Calculated properties

## LuHfSbO₆ in P312, lattice fixed to that of LaHfSbO₆
PBEsol results
remark: without LO-TO splitting
highest Γ-point phonon frequency: 594 1/cm

## carbon subsulfide in Cmce, under 1 GPa pressure
optPBE-vdW results
remark: without LO-TO splitting
highest Γ-point phonon frequency: 2138 1/cm

## ordered Hf₀.₅Ti₀.₅S₂ in P3̄m1, biaxially strained by +3.6% in the (0001) plane
r2SCAN0 results
calculated bandgap energy: 1.94 eV

## V₅Ru in Cmmm
PET-OMAD-S (machine-learned potential) results
average volume per atom: 12.9 Å³ per atom

## Ag₂Zn₂AlGaSe₆ in P1
PBEsol results
G_Hill: 21.59 GPa
E_VRH: 57.99 GPa
Poisson's ratio from the Hill-averaged bulk and shear moduli: 0.343
polycrystalline longitudinal sound velocity: 4.101 km s⁻¹
aggregate shear-wave velocity V_S: 2.003 km s⁻¹

## MgCu₂SiSe₄ in Pmn2₁, -1.2% uniaxial strain parallel to [010]
HSE06 results
calculated smallest direct gap: 2.142 eV

## Ag4Pd4Ge in I4/mmm
r²SCAN results
minimum optical phonon frequency ω_min at the Γ point (imaginary modes negative): 79.39 1/cm

## Sc2RhZn in Fm-3m
optPBE-vdW results
average volume per atom: 17.8 Å³ per atom

## SnPb₃ in R3m
HISS results
calculated bandgap energy: 0.00 eV

## Pd2AuIn in P4/mmm
MACE-MPA-0 (machine-learned potential) results
average volume per atom: 17.2 Å³ per atom

## Au3Zn2Al in Cmmm
LDA results
D(E) averaged from about 0.2 eV below to about 0.2 eV above E_F: 0.228 states/eV per atom

## Be₂Cd₂HgSe₅ in R3m
PET-OMat-S+D3(BJ) (machine-learned potential) results
G_Hill: 18.43 GPa
E_VRH: 49.76 GPa
C11: 74.68 GPa
C12: 37.07 GPa
C13: 40.53 GPa
C33: 125.8 GPa

## InSbS₄ in P2/m
HSE06+D3 results
minimum first-shell coordination distance d_min of In: 2.596 Å
distance from In to its farthest first-shell neighbor: 2.639 Å

## BaCaCdO3 in Cmcm
r2SCAN0 results
calculated smallest direct gap: 4.490 eV

## TiCuAl in P63/mmc
TPSS results
D(E) averaged from about 0.2 eV below to about 0.2 eV above E_F: 0.951 states/eV per atom

## Sr₆Te₄SSe in C2/m
PET-OMAD-S (machine-learned potential) results
G_Hill: 23.46 GPa
E_VRH: 58.33 GPa
highest zone-center phonon frequency of the computed cell: 180.2 1/cm
ΔH_mix relative to Sr₆S₅Se (C2/m) and Sr₆Te₅Se (C2/m): 19.96 meV/atom
Poisson's ratio from the Hill-averaged bulk and shear moduli: 0.243
polycrystalline longitudinal sound velocity: 3.809 km s⁻¹